Simulation summary

Zr2NiAuIn [Cmmm], [001]–[010] shear strain: +1.2% | PET-OMat-S (machine-learned potential) | strain energy per atom 0.526 meV/atom | stress in shear 0.737 GPa
SrPbCl4 [R-3m], +4.5% uniaxial strain along [11-20] | PBE | strain energy per atom 4.411 meV/atom | σ (uniaxial, tension positive) 1.081 GPa
TiSn3O8 [Immm], -3% [100] uniaxial strain | rigid-ion Morse (force field) | strain energy per atom 12.46 meV/atom | σ (uniaxial, tension positive) -11.63 GPa
ordered CuS0.5Se0.5 [P3m1], -0.75% [0001] uniaxial strain | MACE-MPA-0 (machine-learned potential) | strain energy per atom 0.357 meV/atom | σ (uniaxial, tension positive) -0.815 GPa
ReTaAs3 [Cm], (100) plane strained biaxially by +2% | SevenNet-l3i5 (machine-learned potential) | strain energy per atom 8.347 meV/atom | mean in-plane normal stress in the tension-positive convention 3.576 GPa
Hg3SSeTe [P3m1], +1.6% biaxial (0001) strain at constant perpendicular cell length | PET-OMat-S (machine-learned potential) | strain energy per atom 4.313 meV/atom | mean in-plane normal stress in the tension-positive convention 1.333 GPa
W2MoSi6 [C222], (100) plane strained biaxially by +1.6% | PBE | strain energy per atom 10.26 meV/atom | mean in-plane normal stress in the tension-positive convention 7.385 GPa
Co3NiSi8 [Cmmm], +4.5% [100] uniaxial strain, lateral dimensions fixed | GFN1-xTB (tight binding) | strain energy per atom 16.71 meV/atom | σ (uniaxial, tension positive) 7.860 GPa
ordered AlP0.5As0.5 [Cm], +0.5% [100] uniaxial strain | PBEsol | strain energy per atom 0.214 meV/atom | σ (uniaxial, tension positive) 0.649 GPa
Ti2VMn2Zn3 [Amm2], +1% biaxial strain in the (001) plane | MACE-MPA-0 (machine-learned potential) | strain energy per atom 0.664 meV/atom | mean in-plane normal stress in the tension-positive convention 0.752 GPa
HgZnSeTe [R3m], +2% [11-20] uniaxial strain | r2SCAN | strain energy per atom 1.842 meV/atom | σ (uniaxial, tension positive) 1.010 GPa
ordered SnSe0.5Te0.5 [P4/mmm], (100) plane strained biaxially by +2.25% | PBEsol | strain energy per atom 8.537 meV/atom | mean in-plane normal stress in the tension-positive convention 2.047 GPa
ZrMoP [P-62m], (0001) plane strained biaxially by -0.8% | CHGNet 0.3.0 (machine-learned potential) | strain energy per atom 1.141 meV/atom | mean in-plane normal stress in the tension-positive convention -1.249 GPa
KNaAl2Te4 [I422], +1.5% [001] uniaxial strain | PBEsol | strain energy per atom 1.352 meV/atom | σ (uniaxial, tension positive) 0.976 GPa
B2Nb2SO7 [Cm], -2% biaxial strain in the (010) plane | PET-OMat-S (machine-learned potential) | strain energy per atom 11.46 meV/atom | mean in-plane normal stress in the tension-positive convention -9.071 GPa
TlInN2 [Cm], [001]–[010] shear strain: +1.5% | LDA | strain energy per atom 0.508 meV/atom | stress in shear 0.675 GPa
Pb4Sn3Se7 [R-3m], (0001) plane strained biaxially by -1% | MACE-MPA-0 (machine-learned potential) | strain energy per atom 0.991 meV/atom | mean in-plane normal stress in the tension-positive convention -0.545 GPa
SnSi2CGe2 [P3m1], -2% biaxial strain in the (0001) plane | PBEsol | strain energy per atom 10.82 meV/atom | mean in-plane normal stress in the tension-positive convention -4.620 GPa
ordered Ta0.2Nb0.8N [P-6m2], (11-20) plane strained biaxially by -2.4% | MACE-MPA-0 (machine-learned potential) | strain energy per atom 31.59 meV/atom | mean in-plane normal stress in the tension-positive convention -19.79 GPa
wurtzite AlN [P63mc], +1.5% biaxial strain in the (0001) plane | PBEsol | strain energy per atom 6.358 meV/atom | mean in-plane normal stress in the tension-positive convention 6.347 GPa
parascandolaite (KMgF3), (001) plane strained biaxially by +1.2% | PBE | strain energy per atom 1.170 meV/atom | mean in-plane normal stress in the tension-positive convention 1.561 GPa
ordered W0.5Mo0.5S2, atomically thin sheet, uniaxially strained in-plane by -1.5%, normal to a shortest lattice vector | PET-MAD-S 1.6 (machine-learned potential) | strain energy per atom 2.760 meV/atom | uniaxial stress (tension positive) -2.016 N/m
CdHgSTe [P3m1], +2.4% [0001] uniaxial strain, lateral dimensions fixed | AM05 | strain energy per atom 4.473 meV/atom | σ (uniaxial, tension positive) 2.021 GPa
ordered Hf0.25Ti0.75Si [Pm], (001) plane strained biaxially by -1.5% | PET-MAD-S 1.6 (machine-learned potential) | strain energy per atom 6.213 meV/atom | mean in-plane normal stress in the tension-positive convention -4.406 GPa